MnNi2 [I41/amd, #141], (101) face, 10.4 Å thick film by r2SCAN meta-GGA -> average DOS within approximately ±0.2 eV of the Fermi level 0.631 states/eV per atom, maximum local spin moment 4.135 μB
zinc orthosilicate-I by r2SCAN+D3(BJ) -> me* 0.39 m_0
Mo2S3Se3Ta [Cm, #8], 2D sheet, number of layers: 1 by HSE06+D3(BJ) -> average DOS within approximately ±0.2 eV of the Fermi level 0.231 states/eV per atom
Al2CaRh2 [P4/mbm, #127], (100) face, 7.4 Å thick film by HSE06 hybrid DFT -> average DOS within approximately ±0.2 eV of the Fermi level 0.310 states/eV per atom
Ti3GaN2 [P63/mmc], C substituting for N, 1 in 16 by SevenNet-l3i5 (machine-learned potential) -> substitution energy 1.94 eV
Al12Cr [Im-3, #204], (001) face, 3.7 Å thick film by rVV10 (remark: doubtful: it includes the strain energy of another functional's geometry) -> surface energy 1.20 J m⁻²
KZrTe2 [R3m], (11-20) surface, 8.1 Å film by r2SCAN+SOC -> work function Φ 3.33 eV
ordered Hg0.5Zn0.5S, (110)-cut slab, thickness: approx. 8 Å, indexing: ordered cell, substitution: Se for outermost S by HSE06 hybrid DFT -> theoretical Eg^dir 2.376 eV
Co3Ge4RuSr2 [C222, #21], Al_Ge center (next to 4 Co), sublattice concentration 1/12 by HSE06 hybrid DFT (remark: doubtful: it includes the strain energy of another functional's geometry) -> substitution energy 0.54 eV
Ge4SeSn2Te5 [Cm, #8] by HISS (remark: doubtful: the cells may differ in a second way, such as a distortion that only some of them made, so their differences needn't come from the stated change) -> theoretical energy gap 0.57 eV
KPbRb3SnZn2 [Pm, #6] by PET-OMat-S (machine-learned potential) -> incompressibility 12 GPa
AuIn2 [I4/mcm] by AM05 -> average DOS within approximately ±0.4 eV of the Fermi level 0.368 states/eV per atom
CuBi4Te7 [P-3m1], Sn substituting for Bi (site 2 of 2), 1 in 12 by r2SCAN+D3(BJ) -> lattice parameter a 4.286 Å, c-axis lattice parameter 23.95 Å, average distance from the dopant site to its 6 nearest neighbors 3.073 Å, volumetric strain based on volume per atom -1.029 %
Pt5PdTe12 [C2/m], neutral Pt vacancy (site 2 of 3), 36-atom cell, from the pure elements by r2SCAN-L (remark: doubtful: it includes the strain energy of another functional's geometry) -> E_f 2.09 eV
Ga3In3La2Y [Amm2, #38] by WC (remark: doubtful: it includes the strain energy of another functional's geometry) -> excess enthalpy over a mechanical mixture of P-62m InYGa and P-62m InLaGa 2.860 meV atom⁻¹
Cd4HgSeTe4 [P1, #1] by r2SCAN meta-GGA -> directionally averaged hole effective mass (harmonic mean) 0.162 m_0, excess enthalpy over a mechanical mixture of I-4 Cd5SeTe4 and I-4 Hg5SeTe4 3.958 meV atom⁻¹
Pt3Si [Pnma], (100) surface, 13.8 Å film by HSE06 hybrid DFT -> average DOS within approximately ±0.2 eV of the Fermi level 0.263 states/eV per atom
HfN6NbZr4 [P3m1, #156] by r2SCAN meta-GGA -> lattice parameter a 3.214 Å, c-axis lattice parameter 15.75 Å
WC-type zirconium monotelluride, I_Te center, sublattice concentration 1/18 by rMS-RPBEl -> average DOS within approximately ±0.4 eV of the Fermi level 0.350 states/eV per atom
Cd4ZnSe3S2 [C2] by HSE06 hybrid DFT -> average nearest-neighbor distance around S (CN = 4) 2.512 Å, average nearest-neighbor distance around Se (CN = 4) 2.623 Å
CuTa2O6 [P-1], (001) surface, 17.8 Å film by r2SCAN+D3(BJ)-ATM (remark: not the ground state) -> surface energy 1.54 J m⁻²
iron digermanide (FeGe2) [I4/mcm, #140], (100) face, 5.8 Å thick film by r2SCAN meta-GGA (remark: doubtful) -> average DOS within approximately ±0.2 eV of the Fermi level 0.435 states/eV per atom, spin polarisation of the electronic states near the Fermi level -32.64 %
Ti2Rh [I4/mmm], Nb substituting for Ti, 10% Nb by GGA-PBEsol -> average DOS within approximately ±0.4 eV of the Fermi level 0.633 states/eV per atom
MAX-phase GaNTi2, Hf_Ti center, sublattice concentration 1/16 by r2SCAN meta-GGA -> substitution energy 0.44 eV
BaGeP2 [I-42d, #122], neutral Vac_Ge center, 32-atom supercell, elemental reference states by SOGGA (remark: doubtful: it includes the strain energy of another functional's geometry) -> E_f 2.70 eV
CCoMgY2 [P4/mmm, #123] by optPBE-vdW -> average DOS within approximately ±0.4 eV of the Fermi level 0.613 states/eV per atom
ZrPdSi [Pnma], Cu substituting for Pd, 12.5% Cu by r2SCAN meta-GGA -> theoretical energy separation between the highest filled and lowest empty states 0.000 eV
BiLuO4 [C2/c, #15], (010) face, 16.4 Å thick film by r2SCAN meta-GGA -> theoretical energy gap 1.12 eV
ordered Al0.25In0.75N [Amm2, #38] by r2SCAN meta-GGA -> volume per atom 14.8 Å^3/atom
F12Hg2MnTc [C2/m, #12] by r2SCAN+D3(BJ) (remark: doubtful) -> average DOS within approximately ±0.4 eV of the Fermi level 0.203 states/eV per atom, spin polarisation of the electronic states near the Fermi level 6.27 %
niobium hemicarbide (Nb2C) [P-3m1, #164] by r2SCAN+SOC -> average DOS within approximately ±0.4 eV of the Fermi level 0.435 states/eV per atom
Ga2SrZn [Cmcm, #63], (001) face, 6.7 Å thick film by GGA-PBEsol (remark: doubtful) -> average DOS within approximately ±0.2 eV of the Fermi level 0.402 states/eV per atom